Computed values

tetragonal BeCd4S5 (I-4) was studied in GGA-PBEsol, where its elastic stiffness coefficient c33 equals 87.77 GPa, its elastic stiffness coefficient c44 equals 32.23 GPa, its largest normal-mode wavenumber at the simulation cell's Brillouin-zone center equals 500.1 1/cm, its Hill-averaged Poisson ratio equals 0.346, its polycrystalline P-wave velocity equals 4.589 km/s and its polycrystalline transverse sound velocity equals 2.226 km/s.
tetragonal Ta2MoGa2 (P4/mbm) was studied in GGA-PBEsol, where its elastic stiffness coefficient c33 equals 306.2 GPa, its elastic stiffness coefficient c44 equals 156.3 GPa, its Hill-averaged Poisson ratio equals 0.293, its polycrystalline P-wave velocity equals 5.228 km/s, its polycrystalline transverse sound velocity equals 2.830 km/s and its θD from the mean sound velocity equals 375.1 K.
Within GGA-PBEsol, trigonal CsLiSnCl6 (P312) is found to have an elastic stiffness coefficient c33 of 20.19 GPa, an elastic stiffness coefficient c44 of 6.35 GPa, a Hill-averaged Poisson ratio of 0.314, a polycrystalline P-wave velocity of 2.788 km/s, a polycrystalline transverse sound velocity of 1.452 km/s and a θD from the mean sound velocity of 153.4 K.
Sr3CaZn2 (P4mm) was studied in GGA-PBEsol, where its elastic stiffness coefficient c33 equals 32.29 GPa, its elastic stiffness coefficient c44 equals 14.82 GPa, its Hill-averaged Poisson ratio equals 0.221, its polycrystalline P-wave velocity equals 3.394 km/s, its polycrystalline transverse sound velocity equals 2.031 km/s and its θD from the mean sound velocity equals 207.2 K.
Within GGA-PBEsol, tetragonal Nb5Cr4Al (P4/mmm) is found to have an elastic stiffness coefficient c33 of 274.8 GPa, an elastic stiffness coefficient c44 of 39.33 GPa, a Hill-averaged Poisson ratio of 0.376, a polycrystalline P-wave velocity of 5.883 km/s, a polycrystalline transverse sound velocity of 2.627 km/s and a θD from the mean sound velocity of 359.4 K.
tetragonal HfPd5Al (P4/mmm) was studied in HSE, where its elastic stiffness coefficient c33 equals 237.5 GPa, its elastic stiffness coefficient c44 equals 77.51 GPa and its Hill-averaged Poisson ratio equals 0.314.
tetragonal Hf5Zn (P4/mmm) was studied in GGA-PBEsol, where its elastic stiffness coefficient c33 equals 139.2 GPa, its elastic stiffness coefficient c44 equals 78.52 GPa, its Hill-averaged Poisson ratio equals 0.302, its polycrystalline P-wave velocity equals 3.691 km/s, its polycrystalline transverse sound velocity equals 1.964 km/s and its θD from the mean sound velocity equals 239.6 K.
Within GGA-PBEsol, hexagonal MgScGa (P6_3/mmc) is found to have an elastic stiffness coefficient c33 of 160.6 GPa, an elastic stiffness coefficient c44 of 43.06 GPa, a Hill-averaged Poisson ratio of 0.213, a polycrystalline P-wave velocity of 5.751 km/s, a polycrystalline transverse sound velocity of 3.474 km/s and a θD from the mean sound velocity of 430.2 K.
Within GGA-PBEsol, tetragonal Y4RuNi3 (P4/mmm) is found to have an elastic stiffness coefficient c33 of 160.7 GPa, an elastic stiffness coefficient c44 of 37.67 GPa, a Hill-averaged Poisson ratio of 0.312, a polycrystalline P-wave velocity of 4.723 km/s, a polycrystalline transverse sound velocity of 2.471 km/s and a θD from the mean sound velocity of 310.4 K.
Within GGA-PBEsol, hexagonal Y3RhGa3Si2 (P-62m) is found to have an elastic stiffness coefficient c33 of 196.7 GPa, an elastic stiffness coefficient c44 of 95.87 GPa, a Hill-averaged Poisson ratio of 0.230, a polycrystalline P-wave velocity of 5.643 km/s, a polycrystalline transverse sound velocity of 3.343 km/s and a θD from the mean sound velocity of 415.7 K.
Within GGA-PBEsol, La2AsSe (I41/amd) is found to have an elastic stiffness coefficient c33 of 181.3 GPa, an elastic stiffness coefficient c44 of 24.66 GPa, a Hill-averaged Poisson ratio of 0.268, a polycrystalline P-wave velocity of 4.499 km/s, a polycrystalline transverse sound velocity of 2.535 km/s and a θD from the mean sound velocity of 276.9 K.
tetragonal Ca2RhPd3Ge4 (P-4m2) was studied in HSE, where its elastic stiffness coefficient c33 equals 160.5 GPa, its elastic stiffness coefficient c44 equals 43.62 GPa and its Hill-averaged Poisson ratio equals 0.327.
trigonal ordered Rb0.5Na0.5PbAs (P3m1) was studied in GGA-PBEsol, where its elastic stiffness coefficient c33 equals 26.26 GPa, its elastic stiffness coefficient c44 equals 13.09 GPa, its Hill-averaged Poisson ratio equals 0.268, its polycrystalline P-wave velocity equals 2.616 km/s, its polycrystalline transverse sound velocity equals 1.473 km/s and its θD from the mean sound velocity equals 154.8 K.
Within r²SCAN, Zr6CO2 (P-31m) is found to have an elastic stiffness coefficient c33 of 286.4 GPa, an elastic stiffness coefficient c44 of 59.63 GPa, a Hill-averaged Poisson ratio of 0.314, a polycrystalline P-wave velocity of 6.228 km/s, a polycrystalline transverse sound velocity of 3.245 km/s and a θD from the mean sound velocity of 426.8 K.
Within r²SCAN, tetragonal CuHg2AlS4 (I-4) is found to have an elastic stiffness coefficient c33 of 85.68 GPa, an elastic stiffness coefficient c44 of 33.33 GPa, a Hill-averaged Poisson ratio of 0.349, a polycrystalline P-wave velocity of 4.178 km/s, a polycrystalline transverse sound velocity of 2.014 km/s and a θD from the mean sound velocity of 241.1 K.
Within r²SCAN, tetragonal TaNb2Si2 (P4/mbm) is found to have an elastic stiffness coefficient c33 of 317.9 GPa, an elastic stiffness coefficient c44 of 141.7 GPa, an E_mix (ref. Nb3Si2 and Ta3Si2, both P4/mbm) of -23.08 meV/atom, a Hill-averaged Poisson ratio of 0.254, a polycrystalline P-wave velocity of 6.493 km/s and a polycrystalline transverse sound velocity of 3.727 km/s.
Ti2Ni2Zn3 (R-3m) was studied in GGA-PBEsol, where its elastic stiffness coefficient c33 equals 228.3 GPa, its elastic stiffness coefficient c44 equals 26.79 GPa, its Hill-averaged Poisson ratio equals 0.360, its polycrystalline P-wave velocity equals 5.151 km/s, its polycrystalline transverse sound velocity equals 2.411 km/s and its θD from the mean sound velocity equals 339.0 K.
Within GGA-PBEsol, tetragonal ordered AlP0.5As0.5 (I-42d) is found to have an elastic stiffness coefficient c33 of 117.5 GPa, an elastic stiffness coefficient c44 of 55.46 GPa, a largest normal-mode wavenumber at the simulation cell's Brillouin-zone center of 422.5 1/cm, a Hill-averaged Poisson ratio of 0.273, a Vickers hardness HV from an empirical formula of 6.419 GPa and a polycrystalline P-wave velocity of 6.663 km/s.
Within rVV10, GeGaSbSe (P3m1) (remark: doubtful: it relaxed to a cell whose proportions differ from the given one's by over 8%) is found to have an elastic stiffness coefficient c33 of 32.45 GPa, an elastic stiffness coefficient c44 of 16.51 GPa and a Hill-averaged Poisson ratio of 0.264.
Within GGA-PBEsol, tetragonal RbK2PtO4 (I-4m2) is found to have an elastic stiffness coefficient c33 of 39.30 GPa, an elastic stiffness coefficient c44 of 11.58 GPa, a Hill-averaged Poisson ratio of 0.278, a polycrystalline P-wave velocity of 3.611 km/s, a polycrystalline transverse sound velocity of 2.004 km/s and a θD from the mean sound velocity of 253.9 K.
Within GGA-PBEsol, hexagonal Hf3GeN2 (P6_3/mmc) is found to have an elastic stiffness coefficient c33 of 318.2 GPa, an elastic stiffness coefficient c44 of 135.1 GPa and a Hill-averaged Poisson ratio of 0.274.
tetragonal HfTa2Si2 (P4/mbm) was studied in GGA-PBEsol, where its elastic stiffness coefficient c33 equals 323.9 GPa, its elastic stiffness coefficient c44 equals 140.4 GPa, its Hill-averaged Poisson ratio equals 0.234, its polycrystalline P-wave velocity equals 5.492 km/s, its polycrystalline transverse sound velocity equals 3.237 km/s and its θD from the mean sound velocity equals 423.6 K.
Within GGA-PBEsol, tetragonal NbNiSi (P4/nmm) is found to have an elastic stiffness coefficient c33 of 377.2 GPa, an elastic stiffness coefficient c44 of 116.8 GPa, a Hill-averaged Poisson ratio of 0.281, a polycrystalline P-wave velocity of 7.020 km/s, a polycrystalline transverse sound velocity of 3.873 km/s and a θD from the mean sound velocity of 542.1 K.
Within GGA-PBEsol, tetragonal Sr4SnP (P4/mmm) is found to have an elastic stiffness coefficient c33 of 69.72 GPa, an elastic stiffness coefficient c44 of 11.66 GPa, a Hill-averaged Poisson ratio of 0.270, a polycrystalline P-wave velocity of 3.762 km/s, a polycrystalline transverse sound velocity of 2.111 km/s and a θD from the mean sound velocity of 212.2 K.
Within GGA-PBEsol, trigonal Pt2NiCu9 (P-3m1) is found to have an elastic stiffness coefficient c33 of 311.8 GPa, an elastic stiffness coefficient c44 of 50.04 GPa, a Hill-averaged Poisson ratio of 0.358, a polycrystalline P-wave velocity of 4.812 km/s, a polycrystalline transverse sound velocity of 2.265 km/s and a θD from the mean sound velocity of 332.1 K.
Within GGA-PBEsol, Pt8Pd (I4/mmm) is found to have an elastic stiffness coefficient c33 of 345.7 GPa, an elastic stiffness coefficient c44 of 79.32 GPa, a Hill-averaged Poisson ratio of 0.391, a polycrystalline P-wave velocity of 4.231 km/s, a polycrystalline transverse sound velocity of 1.792 km/s and a θD from the mean sound velocity of 244.8 K.
Within HSE, tetragonal Ni9Si2Sb (P4/mmm) is found to have an elastic stiffness coefficient c33 of 314.9 GPa, an elastic stiffness coefficient c44 of 115.1 GPa and a Hill-averaged Poisson ratio of 0.303.
Within GGA-PBEsol, tetragonal Mg2AgInSe4 (I-42m) is found to have an elastic stiffness coefficient c33 of 58.34 GPa, an elastic stiffness coefficient c44 of 20.25 GPa, a Hill-averaged Poisson ratio of 0.371, a polycrystalline P-wave velocity of 3.894 km/s, a polycrystalline transverse sound velocity of 1.764 km/s and a θD from the mean sound velocity of 198.1 K.
Nb4InB2P (P-6m2) was studied in GGA-PBEsol, where its elastic stiffness coefficient c33 equals 311.6 GPa, its elastic stiffness coefficient c44 equals 144.2 GPa, its Hill-averaged Poisson ratio equals 0.246, its polycrystalline P-wave velocity equals 6.606 km/s, its polycrystalline transverse sound velocity equals 3.835 km/s and its θD from the mean sound velocity equals 513.2 K.
Within GGA-PBEsol, trigonal CsPbTlBr6 (P312) is found to have an elastic stiffness coefficient c33 of 8.32 GPa, an elastic stiffness coefficient c44 of 4.50 GPa, a Hill-averaged Poisson ratio of 0.370, a polycrystalline P-wave velocity of 1.743 km/s, a polycrystalline transverse sound velocity of 0.791 km/s and a θD from the mean sound velocity of 76.21 K.
Within GGA-PBEsol, HfTe4 (P4/mcc) is found to have an elastic stiffness coefficient c33 of 54.79 GPa, an elastic stiffness coefficient c44 of 17.61 GPa, a Hill-averaged Poisson ratio of 0.176, a polycrystalline P-wave velocity of 2.868 km/s, a polycrystalline transverse sound velocity of 1.798 km/s and a θD from the mean sound velocity of 189.8 K.
Within GGA-PBEsol, tetragonal Y5Ag (P4/mmm) is found to have an elastic stiffness coefficient c33 of 67.29 GPa, an elastic stiffness coefficient c44 of 36.65 GPa, a Hill-averaged Poisson ratio of 0.268, a polycrystalline P-wave velocity of 3.910 km/s, a polycrystalline transverse sound velocity of 2.202 km/s and a θD from the mean sound velocity of 239.0 K.